Simulation summary

PBE0-D3(BJ)//ωB97X-D3(BJ) predicts that the gas-phase reaction Al(CH3CH(CH3)O)(CH3)2 + Si(CH3)(OSiH3)3 → Al(CH3)3 + Si(OSiH3)3(OCH(CH3)2) (second reactant: a molecular model of a methyl; surface modeled: a low-k organosilicate) (remark: not checked against measurements) has a reaction enthalpy ΔHr (298 K) of 33.4 kJ mol⁻¹.
CCSD(T)//PBE0-D3(BJ) predicts that the gas-phase reaction Al(iPr-amd)(CH3)2 → Al(CH3CH(CH3)NC(CH2)NCH(CH3)CH3)(CH3) + CH4 (iPr-amd: N,N'-diisopropylacetamidinate) (remark: not checked against measurements) has a heat of reaction, ΔH, at 298 K of 137.2 kJ mol⁻¹.
ωB97M-V//PBE0-D3(BJ) predicts that the gas-phase reaction AlMe3 + H2O → AlMe2(OH) + CH4 (remark: not checked against measurements) has a ΔrH(298 K) of -143.8 kJ mol⁻¹, a Gibbs free energy of reaction at 298 K and 1 bar of -142 kJ mol⁻¹, a Gibbs free energy of reaction at 500 K and 1 bar of -141 kJ mol⁻¹ and a Gibbs free energy of reaction at 700 K and 1 bar of -140 kJ mol⁻¹.
ωB97M(2)//PBE0-D3(BJ) predicts that the gas-phase reaction Sn(NEt2)4 → SnH(NEt2)3 + EtN=CHMe (remark: not checked against measurements) has a ΔrH(298 K) of 78.4 kJ mol⁻¹.
rev-vdW-DF2//PBE0-D3(BJ) predicts that the gas-phase reaction Al(EtCp)I2 → AlI2 + EtCp (remark: not checked against measurements) has a heat of reaction, ΔH, at 298 K of 285.5 kJ mol⁻¹.
optB88-vdW//PBE0-D3(BJ) predicts that the gas-phase reaction HfCl4 → HfCl3 + Cl (remark: not checked against measurements) has a heat of reaction, ΔH, at 298 K of 499.8 kJ mol⁻¹.
CCSD(T)//ωB97X-D3(BJ) predicts that the gas-phase reaction SiCl3(CH2CH2CH3) + SiH(OSiH3)3 → SiHCl2(CH2CH2CH3) + SiCl(OSiH3)3 (second reactant: a molecular model of a hydride; surface modeled: silica) (remark: not checked against measurements) has a reaction enthalpy ΔHr (298 K) of -7.6 kJ mol⁻¹.
PBE0-D3(BJ)//ωB97X-D3(BJ) predicts that the metathesis reaction ZnCl₂ + AlH₃ → ZnHCl + AlH₂Cl in the gas phase (remark: not checked against measurements) has a reaction enthalpy ΔHr (298 K) of -52.2 kJ mol⁻¹.
optB88-vdW//PBE0-D3(BJ) predicts that the gas-phase reaction cyclo[CH2CH2CH2CH2CH2] → cyclo[CH2CH2CH2CHCH] + H2 (remark: not checked against measurements) has a heat of reaction, ΔH, at 298 K of 98.3 kJ mol⁻¹.
ωB97M-V//PBE0-D3(BJ) predicts that the gas-phase reaction HfCp(NMe2)3 + HF → HfF(NMe2)3 + CpH (remark: not checked against measurements) has a ΔrH(298 K) of -34.7 kJ mol⁻¹, a Gibbs free energy of reaction at 298 K and 1 bar of -49 kJ mol⁻¹, a Gibbs free energy of reaction at 500 K and 1 bar of -57 kJ mol⁻¹ and a Gibbs free energy of reaction at 700 K and 1 bar of -65 kJ mol⁻¹.
ωB97M-V//PBE0-D3(BJ) gives the gas-phase reaction Co(Me-amd)2 + H2O → Co(OH)(Me-amd) + HMe-amd (Me-amd: N,N'-dimethylacetamidinato) (remark: not checked against measurements; a ground state's spin is unsure) a ΔrH(298 K) of 55.3 kJ mol⁻¹, a Gibbs free energy of reaction at 298 K and 1 bar of 43 kJ mol⁻¹, a Gibbs free energy of reaction at 500 K and 1 bar of 33 kJ mol⁻¹ and a Gibbs free energy of reaction at 700 K and 1 bar of 22 kJ mol⁻¹.
ωB97M-V//ωB97X-D3(BJ) gives the metathesis reaction Ga(CH₃)₃ + Zn(C₂H₅)₂ → Ga(C₂H₅)(CH₃)₂ + Zn(C₂H₅)(CH₃) in the gas phase (remark: not checked against measurements) a reaction enthalpy ΔHr (298 K) of -6.8 kJ mol⁻¹, a reaction free energy ΔG at 100 °C and 1 bar of -11.9 kJ mol⁻¹, a reaction free energy ΔG at 200 °C and 1 bar of -13.4 kJ mol⁻¹, a reaction free energy ΔG at 300 °C and 1 bar of -14.8 kJ mol⁻¹ and a reaction free energy ΔG at 400 °C and 1 bar of -16.3 kJ mol⁻¹.